According to r2SCAN, H_O in a-InGaO (In:Ga = 2:1) (remark: a learned potential made the glass; not checked against measurements; in r2SCAN it would probably ionise first at some sites) has a site-to-site variation (standard deviation) of the lowest single-step migration energy, H moving among metals at charge +1 of 0.67 eV and a site-to-site standard deviation of the minimum single-hop barrier from metal-bound H to a hydroxyl, q = +1 of 0.33 eV.
At the HISS level, interstitial H in amorphous In-Ga-Zn oxide (In:Ga:Zn = 1:1:4) (remark: a learned potential made the glass; not checked against measurements; only 11 of 24 sites gave a value; in r2SCAN it would probably ionise first at some sites; a larger cell would probably lower r2SCAN's barrier at most sites) shows a site-to-site standard deviation of the minimum single-hop barrier from metal-bound H to a hydroxyl, q = -1 of 0.28 eV.
According to r2SCAN, an O vacancy occupied by two H in amorphous In-Ga oxide with In:Ga = 1:5 (remark: a learned potential made the glass; not checked against measurements) has a site-to-site variation (standard deviation) of the lowest single-step migration energy, H moving among metals at charge 0 of 0.38 eV, an RMS deviation from the site average of the lowest one-jump barrier in charge state 0, from two M–H to one M–H and one OH (M = metal) of 0.40 eV and a standard deviation σ over sites of the smallest single-jump barrier from two H on metal atoms to molecular H2 in the 0 charge state of 0.29 eV.
At the HSE06 level, an O vacancy holding one H in amorphous In-Zn oxide (In:Zn = 1:1) (remark: a learned potential made the glass; not checked against measurements; in r2SCAN it would probably ionise first at some sites) shows a site-to-site standard deviation of the minimum single-hop barrier from metal-bound H to a hydroxyl, q = +1 of 0.32 eV.
According to DD-PBE0, one H trapped in an O vacancy in amorphous In2O3 (remark: a learned potential made the glass; not checked against measurements; in r2SCAN it would probably ionise first at some sites) has a site-to-site standard deviation of the minimum single-hop barrier from metal-bound H to a hydroxyl, q = +1 of 0.28 eV.
According to DD-PBE0, H_i in a-In-Ga-Zn-O (In:Ga:Zn = 3:2:1) (remark: a learned potential made the glass; not checked against measurements; only 14 of 32 sites gave a value; in r2SCAN it would probably ionise first at some sites; a larger cell would probably lower r2SCAN's barrier at some sites) has a site-to-site standard deviation of the minimum single-hop barrier from metal-bound H to a hydroxyl, q = -1 of 0.29 eV.
According to HSE06 (relaxed in HSE06), H_i in a-Ga-Zn-O (Ga:Zn = 5:1) (remark: a learned potential made the glass; not checked against measurements) has a σ over sites of the lowest single-hop barrier, proton hopping to another O, charge +1 of 0.22 eV, a site-to-site variation (standard deviation) of the lowest single-step migration energy, H moving among metals at charge -1 of 0.34 eV and a site-to-site standard deviation of the minimum single-hop barrier from metal-bound H to a hydroxyl, q = -1 of 0.34 eV.
According to DD-PBE0, the V_O-2H complex in a-InGaZnO with In:Ga:Zn = 2:1:3 (remark: a learned potential made the glass; not checked against measurements; a larger cell would probably lower r2SCAN's barrier at some sites) has an RMS deviation from the site average of the lowest one-jump barrier in charge state 0, from two M–H to one M–H and one OH (M = metal) of 0.36 eV.